Calculated properties

HISS run on monoclinic InGaZnO₄ (IGZO) (P2/m), V_In, cations ordered, In site, first shell of 6 O with mean distance 2.19 Å, m_tot = 1 μB at q = -2 and 0 μB at q = -3 (remark: such values missed their lab check) finished: lattice relaxation energy in charge state -2, starting from the relaxed structure of charge state -3 = 1.27 eV, Huang–Rhys factor on the q = -2 potential energy surface, starting from the q = -3 structure = 40, accepting-mode phonon energy ħΩ for charge state -2, along the -2/-3 configuration coordinate = 28 meV, lattice relaxation energy in charge state -3, starting from the relaxed structure of charge state -2 = 1.38 eV, Huang–Rhys factor on the q = -3 potential energy surface, starting from the q = -2 structure = 38, accepting-mode phonon energy ħΩ for charge state -3, along the -2/-3 configuration coordinate = 33 meV
DFT-HSE06 run on zinc-blende GaP (F-43m), interstitial Si finished: shortest Si–P separation, defect charge +2 = 2.34 Å
DD-PBE0 on HSE06 geometries run on monoclinic HfO2 (P21/c), Co on Hf's site, charge -2, spin 3/2, about C1 symmetry, nucleus: O with 3 Hf at 2.09 to 2.20 Å and 1 Co at 2.27 Å, 2.27 Å from the atom with the most spin finished: ¹⁷O isotropic hyperfine coupling constant = -8.58 MHz, A_dip(¹⁷O) (A∥ = A_iso + 2A_dip) = -2.36 MHz, quadrupolar coupling constant χ of oxygen-17 = 0.34 MHz, Voronoi atomic spin population ρ = 0.030 electrons
binary-encounter-Bethe (BEB) theory on Hartree-Fock orbitals with an ωB97M-V threshold run on gaseous SiPhF2, name: difluoro(phenyl)silicon (remark: not checked against measurements) finished: electron-impact TICS at 10 eV = 0.201 Å², electron-impact TICS at 12 eV = 0.921 Å², electron-impact TICS at 15 eV = 2.18 Å², electron-impact TICS at 20 eV = 4.93 Å², electron-impact TICS at 30 eV = 9.93 Å², electron-impact TICS at 50 eV = 14.5 Å²
DFT-r2SCAN run on N on O's site in amorphous In-Zn oxide (In:Zn = 2:1), charge 0, with N bonded to In at 2.07 Å, In at 2.13 Å, In at 2.16 Å (remark: a learned potential made the glass) finished: Bader charge of that N = -1.13 e
PBEsol on rescaled r²SCAN geometries run on Mo3Al (Pm-3n), O trapped at a vacancy of Mo, O next to 1 Al and 3 Mo, including the vacancy's formation, O taken from H2O with release of H2, removed Mo referred to the pure element (remark: not checked against measurements) finished: E_sol (no ZPE) = 3.74 eV, heat of solution with the ZPE correction calculated in r2SCAN = 3.51 eV
PBE0-D3(BJ)//ωB97X-D3(BJ) run on gas-phase dissociative electron attachment e⁻ + Ru(C4H6)(CO) → Ru(CO)⁻ + 1,3-C4H6, ligand: butadiene (remark: not checked against measurements) finished: thermodynamic threshold energy at 0 K = 1.55 eV
optB88-vdW//rev-vdW-DF2 run on reaction Mo(CH2CHCH2)Cp(CO)2* + H* → Mo(CH2CHCH2)(CO)2* + CpH* on Mo(321) (remark: the same calculation in rev-vdW-DF2 missed its lab check; the barrier may be far too high, as the path may not begin at the reactant's lowest pose; only an estimate, as no saddle converged) finished: activation barrier from reactants adsorbed at infinite separation = 2.70 eV
HSE06 (partly with r²SCAN force constants) + T-matrix and Boltzmann transport run on cubic BAs (F-43m), C on B's site, charge +1, no free-carrier scattering, 1e20 defects/cm³ (remark: the same calculation in r2SCAN missed its lab check on dopants that give free carriers) finished: lattice thermal conductivity κL at 300 K for a boundary mean free path of 20 nm = 24.6 W/m·K, lattice thermal conductivity κL at 300 K for a boundary mean free path of 100 nm = 102 W/m·K, lattice thermal conductivity κL at 300 K for a boundary mean free path of 1000 nm = 423 W/m·K
DFT-PBEsol run on In-doped polar orthorhombic HfO₂ (Pca2₁) with In on 6.25% of cation sites and charge-compensating vacancies on 1.56% of O sites, cell relaxed to zero stress, single Hf₃₀In₂O₆₃ SQS, all units switched together via the tetragonal structure (remark: not checked against measurements) finished: transition-state energy for polarization switching, relative to the initial polar state = 61.5 meV per formula unit, ΔE between final and initial polarization states, E_final − E_initial, with dopants kept on their original sites = -0.8 meV per formula unit, Psp (half the switching charge along c) = 50.5 μC cm⁻²
HSE06-D3(BJ)//r²SCAN+rVV10 with a CCSD(T) cluster correction run on (111) surface of silicon with one F atop every top-layer Si atom, etch step (*Si)2SiF2 + HF(g) → (*Si)SiF3 + *SiH (HF breaking the Si-Si back bond; once the site has reacted with 1 F2), surface area of 1.15 nm² per cell (remark: r2SCAN+rVV10 missed its lab check on barriers; an adsorbed atom starts beneath the surface) finished: intrinsic barrier from the adsorbed state = 1.57 eV, ETS − E_separated reactants = 1.43 eV, overall activation energy, taken as the largest climb from any state to a later one = 1.57 eV
scalar-relativistic r²SCAN run on single gas-phase pair of neutral As and Hf atoms, lowest-lying state found, classical elastic scattering, repulsive part of the interaction, Hf initially at rest, vs. As lab kinetic energy (remark: not checked against measurements) finished: elastic stopping cross section at 142 eV = 275 eV Å², elastic stopping cross section at 426 eV = 527 eV Å², elastic stopping cross section at 1420 eV = 991 eV Å², elastic stopping cross section at 4259 eV = 1670 eV Å²